Calculations on GeTc in P2₁3 with DFT-r2SCAN yield a mean atomic volume of 14.5 Å³/atom.